First-principles data

compound; system; functional; remark; result
gaseous Zn(tBu)Cl; -; PBE0-D3(BJ); -; "central-atom-to-ligand Zn-C distance 1.951 Å; central-atom-to-ligand Zn-Cl distance 2.098 Å; intrinsic atomic orbital (IAO) charge of the central Zn atom 1.18 e; Bader partial charge on the Zn centre 0.90 e"
the transition state of the gas-phase silylation Zn(CH3)2 + SiH4 → Zn(SiH3)(CH3) + CH4; singlet path; ωB97X-D3(BJ); -; "breaking zinc–carbon bond distance 2.14 Å; Mayer bond order of the breaking Zn–C bond 0.63; breaking hydrogen–silicon bond distance 1.91 Å; Mayer bond order of the breaking H–Si bond 0.36; distance between the Zn and Si atoms of the bond being made 2.61 Å; Mayer bond index for the forming Zn-Si bond 0.46"
transition state for conversion of Zn(CH₃)₂ and N₂H₄ into Zn(NH₂NH)(CH₃) and CH₄ by homogeneous vapor-phase protonolysis; singlet reaction channel; ωB97X-D3(BJ); -; "breaking zinc–carbon bond distance 2.24 Å; Mayer bond order of the breaking Zn–C bond 0.48; breaking hydrogen–nitrogen bond distance 1.32 Å; Mayer bond order of the breaking H–N bond 0.36; distance between the Zn and N atoms of the bond being made 2.02 Å; Mayer bond index for the forming Zn-N bond 0.54"
gaseous [ZnMe(NMe2)]2; -; PBE0-D3(BJ); -; "central-atom-to-ligand Zn-C distance 1.946 Å; central-atom-to-ligand Zn-N distance 2.033 Å; intrinsic atomic orbital (IAO) charge of the central Zn atom 1.28 e; Bader partial charge on the Zn centre 0.98 e; through-space distance between the two central atoms 2.879 Å"
gaseous ZnMe(NHtBu); name: (tert-butylamido)(methyl)zinc; ωB97X-D3(BJ); -; "distance between the central Zn atom and a coordinating C atom 1.932 Å; Zn–N separation 1.815 Å; angle subtended at Zn by C and N 180 °"
gaseous ZnEtF⁻; doublet, anion of: ethylfluorozinc; ωB97X-D3(BJ); the ion is at best metastable; "distance between the central Zn atom and a coordinating C atom 2.046 Å; Zn–F separation 1.892 Å; angle subtended at Zn by C and F 119 °"
the gas-phase ligand exchange Zn(CH3)2 + Zn(C2H5)2 → Zn(C2H5)(CH3) + Zn(C2H5)(CH3); -; ωB97X-D3(BJ); -; "Zn-C distance (shorter new bond in the product) 1.94 Å; Zn-C Mayer bond order (shorter new bond in the product) 1.01; Zn-C distance (longer new bond in the product) 1.95 Å; Zn-C Mayer bond order (longer new bond in the product) 0.97; q(Zn) (Hirshfeld, product) 0.48 e"
gaseous Zn(C2H5)(hfac); hfac: hexafluoroacetylacetonate; PBE0-D3(BJ); -; "Zn-C coordination bond length, from central Zn to ligand C 1.935 Å; shortest center-to-ligand Zn-O bond length 1.967 Å; maximum Zn-O bond length (center to ligand) 1.982 Å; intrinsic atomic orbital charge of the central Zn atom 1.31 e; q(Zn) from Bader analysis, central atom 1.06 e"
gaseous ZnMe(OiPr)⁺; doublet, cation of: isopropoxo(methyl)zinc; ωB97X-D3(BJ); -; "distance between the central Zn atom and a coordinating C atom 1.913 Å; Zn–O separation 1.929 Å; angle subtended at Zn by C and O 178 °"
gaseous ZnEt(NCO)⁻; doublet, anion of: ethyl(isocyanato)zinc; ωB97X-D3(BJ); -; "distance between the central Zn atom and a coordinating C atom 2.040 Å; Zn–N separation 1.992 Å; angle subtended at Zn by C and N 116 °"
gaseous Zn(iPr)2; -; PBE0-D3(BJ); -; "central-atom-to-ligand Zn-C distance 1.955 Å; intrinsic atomic orbital (IAO) charge of the central Zn atom 1.12 e; Bader partial charge on the Zn centre 0.79 e"
gaseous ZnEtI⁻; doublet, anion of: ethyliodozinc; ωB97X-D3(BJ); -; "distance between the central Zn atom and a coordinating C atom 2.044 Å; Zn–I separation 2.676 Å; angle subtended at Zn by C and I 113 °"
gaseous ZnMe(OMe)⁻; doublet, anion of: methoxo(methyl)zinc; ωB97X-D3(BJ); the ion is at best metastable; "distance between the central Zn atom and a coordinating C atom 2.026 Å; Zn–O separation 1.895 Å; angle subtended at Zn by C and O 124 °"
gaseous Zn(CF3)2; name: bis(trifluoromethyl)zinc; ωB97X-D3(BJ); -; "distance between the central Zn atom and a coordinating C atom 1.988 Å; angle between two Zn–C bonds 180 °"
gaseous ZnEt2(AsH3); name: (arsine)diethylzinc; ωB97X-D3(BJ); -; "distance between the central Zn atom and a coordinating C atom 1.968 Å; Zn–As separation 2.927 Å; smallest angle subtended at zinc by its arsenic and carbon neighbours 93 °; largest angle subtended at Zn by As and C 99 °; angle between two Zn–C bonds 168 °"
gaseous ZnMeCl; -; PBE0-D3(BJ); -; "central-atom-to-ligand Zn-C distance 1.910 Å; central-atom-to-ligand Zn-Cl distance 2.090 Å; intrinsic atomic orbital (IAO) charge of the central Zn atom 1.23 e; Bader partial charge on the Zn centre 0.93 e"
gaseous ZnMe2(NHMe2); name: (dimethylamine)dimethylzinc; ωB97X-D3(BJ); -; "distance between the central Zn atom and a coordinating C atom 1.972 Å; Zn–N separation 2.292 Å; angle between two Zn–C bonds 160 °; smallest angle subtended at zinc by its carbon and nitrogen neighbours 99 °; largest angle subtended at Zn by C and N 101 °"
transition state for conversion of Zn(CH₃)₂ and HCOOH into Zn(HCOO)(CH₃) and CH₄ by homogeneous vapor-phase protonolysis; singlet reaction channel; ωB97X-D3(BJ); -; "breaking zinc–carbon bond distance 2.11 Å; Mayer bond order of the breaking Zn–C bond 0.63; breaking hydrogen–oxygen bond distance 1.21 Å; Mayer bond order of the breaking H–O bond 0.49; distance between the Zn and O atoms of the bond being made 2.04 Å; Mayer bond index for the forming Zn-O bond 0.41"
gaseous ZnEt(NEtMe)⁻; doublet, anion of: ethyl(ethylmethylamido)zinc; ωB97X-D3(BJ); the ion is at best metastable; "distance between the central Zn atom and a coordinating C atom 2.032 Å; Zn–N separation 1.923 Å; angle subtended at Zn by C and N 133 °"
gaseous Zn(tBu)2⁺; doublet, cation of: bis(tert-butyl)zinc; ωB97X-D3(BJ); -; "distance between the central Zn atom and a coordinating C atom 2.089 Å; angle between two Zn–C bonds 180 °"
the reactant complex of the gas-phase ligand exchange Co(CH2CHCH2)(CO)3 + Zn(C2H5)2 → Co(C2H5)(CO)3 + Zn(CH2CHCH2)(C2H5); singlet; ωB97X-D3(BJ); -; "distance between the Zn and C atoms that become bonded in the reaction 2.51 Å; Mayer bond order of the Zn–C bond formed in the reaction 0.45"
gaseous Zn(CH2SiMe3)Cl; -; PBE0-D3(BJ); -; "central-atom-to-ligand Zn-C distance 1.908 Å; central-atom-to-ligand Zn-Cl distance 2.092 Å; intrinsic atomic orbital (IAO) charge of the central Zn atom 1.24 e; Bader partial charge on the Zn centre 0.93 e"
gaseous ZnPh; name: phenylzinc; ωB97X-D3(BJ); -; distance between the central Zn atom and a coordinating C atom 2.001 Å
gas-phase ligand-exchange reaction Zn(C₂H₅)₂ + BH₃ → ZnH(C₂H₅) + BH₂CH₂CH₃; -; ωB97X-D3(BJ); -; "length of the reacting Zn–C bond in the first reactant 1.96 Å; Mayer bond order of the reacting Zn-C bond in the first reactant 0.97; Zn partial charge in the first reactant (Hirshfeld scheme) 0.48 e; B–H interatomic distance for the bond undergoing reaction in the second reactant 1.20 Å; Mayer bond order of the second reactant's reacting boron–hydrogen bond 0.98; B Hirshfeld charge (reactant 2) 0.18 e"